LC-ωPBE-D3(BJ)/SMD//B3LYP-D4 run on P–O bond cleavage in PO(OH)2-OPO(OH)2 (a cluster model of phosphosilicate glass) by HF2⁻ in aqueous solution, explicit solvation by 3 further H2O, 1 mol dm⁻³ etchant, by an associative mechanism (remark: this method missed its lab check) finished: log10 k (Eyring, per bond, k in s⁻¹, 25 °C, 1 M etchant) = -3.3
LC-ωPBE-D3(BJ)/SMD//B3LYP-D4 run on Si(NH2)2(OH)-NHSiH3 + H2O reaction in aqueous solution (Si–N cleavage, silicon nitride cluster model), 1 additional explicit water molecule(s), neat water, associative pathway (remark: this method missed its lab check; the change with temperature is unreliable; ωB97M-V's Si-N barriers are far below those from measured etch rates) finished: log10 of the reaction rate per bond in 1/s from the Eyring equation for pure water at 80 °C = 1.0, log10 of the reaction rate per bond in 1/s from the Eyring equation for pure water at 160 °C = 1.7
ωB97M-V/C-PCM//B3LYP-D4 run on hydrolytic cleavage of the silicon–oxygen bond of the SiO2 model compound Si(OH)2F-OSi(OH)3 by H3O⁺ in aqueous acid, explicit solvation by 6 further H2O, 1 mol dm⁻³ etchant, by an associative mechanism (remark: this method missed its lab check; the change with temperature is unreliable; probably too high, as the hydronium must stay beside the bond) finished: log10 k (Eyring, per bond, k in s⁻¹, 80 °C, 1 M etchant) = 0.2, log10 k (Eyring, per bond, k in s⁻¹, 160 °C, 1 M etchant) = 0.2
LC-ωPBE-D3(BJ)/SMD//B3LYP-D4 run on aqueous Si–N cleavage of the Si(NH2)3-NHSiH3 cluster model of SiN_x with water as the reactant and H3PO4 as the promoter, explicit solvation by 3 further H2O, 1 mol dm⁻³ etchant, by an associative mechanism (remark: this method missed its lab check; the change with temperature is unreliable; probably overstates the barrier, as another protonated group would leave first; a lower path may exist; ωB97M-V's Si-N barriers are far below those from measured etch rates) finished: log10 k (Eyring, per bond, k in s⁻¹, 80 °C, 1 M etchant) = 7.1, log10 k (Eyring, per bond, k in s⁻¹, 160 °C, 1 M etchant) = 8.4
DLPNO-CCSD(T)/CBS//B3LYP-D4 plus ωB97M-V/SMD solvation run on the aqueous cleavage of the Si-As bond of SiF3-AsH2 (a cluster model of arsenic-doped silicon) by water, 3 further explicit waters, in pure water, associative path (remark: this method missed its lab check; the change with temperature is unreliable) finished: log10 of the reaction rate per bond in 1/s from the Eyring equation for pure water at 80 °C = 1.4, log10 of the reaction rate per bond in 1/s from the Eyring equation for pure water at 160 °C = 2.0
ωB97M-V/C-PCM//B3LYP-D4 run on ring opening of SiF2O(SiH2O) (a cluster model for strained SiO2) by H3PO4 in water at the Si–O bond of SiF2-O, explicit solvation by 3 further H2O, 1 mol dm⁻³ etchant, by an associative mechanism (remark: this method missed its lab check; the change with temperature is unreliable) finished: log10 k (Eyring, per bond, k in s⁻¹, 80 °C, 1 M etchant) = 6.0, log10 k (Eyring, per bond, k in s⁻¹, 160 °C, 1 M etchant) = 5.6
ωB97M-V/C-PCM//B3LYP-D4 run on aqueous-phase scission of the silicon–oxygen bond in SiF3-OSi(OH)3 (a molecular model for SiO2) by the HF2⁻ ion, explicit solvation by 2 further H2O, 1 mol dm⁻³ etchant, by an associative mechanism (remark: this method missed its lab check; the change with temperature is unreliable) finished: log10 k (Eyring, per bond, k in s⁻¹, 80 °C, 1 M etchant) = 7.7
PBE0-D3(BJ)/SMD//B3LYP-D4 run on aqueous cleavage of the Si-O bond of Si-OH at a corner of the cube Si8O12, whose other corners bear H (a cluster model of SiO2) by HF2⁻, explicit solvation by 3 further H2O, 1 mol dm⁻³ etchant, by an associative mechanism (remark: this method missed its lab check; the change with temperature is unreliable) finished: log10 k (Eyring, per bond, k in s⁻¹, 80 °C, 1 M etchant) = 2.0
ωB97M-V/C-PCM//B3LYP-D4 run on aqueous HfF3-OHf(OH)3 + H2O2 reaction (Hf–O cleaved, etchant O–O bond preserved, HfO2 cluster model), explicit solvation by 3 further H2O, 1 mol dm⁻³ etchant, mechanism in which the metal first coordinates the new ligand (remark: this method missed its lab check; the change with temperature is unreliable; the metal has fewer neighbors than in many solids, so may react far more easily than its film; the metal may hold too few waters; ωB97M-V's barriers on metals are below measured ones; forms with a further bridge, which can be much lower, were left out) finished: log10 k (Eyring, per bond, k in s⁻¹, 80 °C, 1 M etchant) = 2.4
LC-ωPBE-D3(BJ)/SMD//B3LYP-D4 run on Sn–O bond cleavage in Sn(OH)F2-OSn(OH)3 (a cluster model of SnO2) by H3PO4 in aqueous solution, explicit solvation by 3 further H2O, 1 mol dm⁻³ etchant, mechanism in which the metal first coordinates the new ligand (remark: this method missed its lab check; the change with temperature is unreliable; rough, as its top isn't a saddle; the metal has fewer neighbors than in many solids, so may react far more easily than its film; the metal may hold too few waters; ωB97M-V's barriers on metals are below measured ones; forms with a further bridge, which can be much lower, were left out) finished: log10 k (Eyring, per bond, k in s⁻¹, 80 °C, 1 M etchant) = 5.2, log10 k (Eyring, per bond, k in s⁻¹, 160 °C, 1 M etchant) = 6.6
r2SCAN-D4/SMD//B3LYP-D4 run on aqueous-phase scission of the silicon–oxygen bond in Si(OH)3-OSi(OSiH3)3 (a molecular model for SiO2) by the HF2⁻ ion, explicit solvation by 3 further H2O, 1 mol dm⁻³ etchant, by an associative mechanism (remark: this method missed its lab check; the change with temperature is unreliable) finished: log10 k (Eyring, per bond, k in s⁻¹, 80 °C, 1 M etchant) = 5.1